crystal & space group & case & method & remark & result & expt. \\
\hline
In$_4$Te$_2$SeS & #156 & - & MACE-MPA-0+D3(BJ) (machine-learned potential) & - & bulk modulus B 24 GPa & - \\
LuNbO$_4$ (lutetium niobium oxide) & #115 & - & PBE & - & mean atomic volume 12 Å^3/atom & - \\
Hf$_2$ZrSe$_5$Te & #8 & +3% biaxial strain in the (100) plane & PBE+D3(BJ) & - & maximum first-shell bond length around selenium 2.720 Å; perpendicular strain ε$_⊥$ along the (100) normal -2.466 % & - \\
HgCdSTe & #156 & +1.5% uniaxial strain along [11-20] & PET-OMAD-S (machine-learned potential) & without LO-TO splitting & ω$_{max}$(Γ) 236 cm^-1 & - \\
BiSbSeTe$_2$ & - & two-dimensional crystal & PBEsol & doubtful & electron affinity χ 4.5 eV & - \\
Ti3CN2 & Cmcm & - & LDA (VWN) & - & near-Fermi-level density of states (DOS, window half-width ≈ 0.4 eV) 0.357 states/eV per atom & - \\
Mn-Pd-Co-Pt compound MnPdCoPt$_5$ & #25 & - & LAK & doubtful: it includes the strain energy of another functional's geometry & heat of formation -0.3 eV/atom & - \\
Sc2InP3 & P-6m2 & at 5 GPa & PBEsol & - & near-Fermi-level density of states (DOS, window half-width ≈ 0.2 eV) 0.198 states/eV per atom & - \\
VTa3Si4 & Pmmm & - & PBEsol & - & mean atomic volume 15 Å^3/atom & - \\
HgCuSTe & #156 & - & PBEsol & - & theoretical E$_{gap}$ 0.0 eV & - \\
HfSe$_2$ (hafnium selenide) & - & two-dimensional crystal & r2SCAN & - & average electron effective mass 0.37 m_0 & - \\
CuCd$_2$GaS$_4$ (copper cadmium gallium sulfide) & #121 & -2.4% biaxial strain in the (100) plane & PBE & - & E(ε) − E(0) 5.668 meV atom⁻¹; avg. in-plane stress (+ = tension) -1.708 GPa & - \\
LuGaPAs & #25 & - & PBEsol & - & heat of formation -0.5 eV/atom & - \\
6H-SiC & #186 & +0.5% uniaxial strain along [11-20] & GLLB-SC & doubtful: the k-points may have missed a band edge, or a crossing of bands & average electron effective mass 0.60 m_0 & unstrained SiC (6H, P63mc): electron mass = 0.61 m_e \\
Pd-Co compound Pd$_2$Co$_3$ & #139 & - & EAM (force field) & - & G$_{VRH}$ 57.79 GPa; isotropic Young's modulus in the Voigt–Reuss–Hill (VRH) scheme 157.2 GPa; C$_{11}$ 280.6 GPa; C$_{12}$ 122.6 GPa; C$_{13}$ 171.1 GPa; C$_{33}$ 202.2 GPa & - \\
Mg$_6$SnO$_7$ (magnesium tin oxide) & #166 & - & WC & doubtful: it includes the strain energy of another functional's geometry & heat of formation -2.6 eV/atom & - \\
Zn$_2$PBr & #156 & - & rev-vdW-DF2 & - & calculated density 4.176 g/cm³; avg. NN distance r$_{NN}$ 2.379 Å; a-axis length 4.008 Å; c-axis length 6.906 Å; mean distance between the Zn site and its first-shell neighbors 2.306 Å & - \\
MgZn$_4$O$_5$ (magnesium zinc oxide) & #119 & -1.5% uniaxial strain along [001] & SevenNet-0 (machine-learned potential) & - & mean atomic volume 12 Å^3/atom & - \\
wurtzite InN & P63mc & - & PBEsol & - & bulk modulus B 135 GPa & bulk modulus = 125.5 GPa (wurtzite, X-ray diffraction) \\
LaAlTa$_2$O$_8$ (lanthanum aluminum tantalum oxide) & #5 & - & HSE06@PBE & - & theoretical minimum direct energy gap 5.247 eV & - \\
La$_2$YLuO$_6$ (lanthanum yttrium lutetium oxide) & #156 & - & revTPSS & - & average electron effective mass 1.50 m_0 & - \\
Nb$_3$AsP$_2$ & #8 & +2% biaxial strain in the (010) plane & r2SCAN & - & maximum first-shell bond length around phosphorus 2.598 Å; perpendicular strain ε$_⊥$ along the (010) normal -1.672 % & - \\
Hf$_4$ZrNbN$_6$ (hafnium zirconium niobium nitride) & #156 & - & PET-OMat-S (machine-learned potential) & without LO-TO splitting & ω$_{max}$(Γ) 533 cm^-1 & - \\
TaCdSe$_2$ (tantalum cadmium selenide) & #187 & - & r2SCAN & without LO-TO splitting & ω$_{max}$(Γ) 274 cm^-1 & - \\